Pb4ZnS2Se3 (space group R-3m); r²SCAN+SOC; volume 25.9 Å³ per atom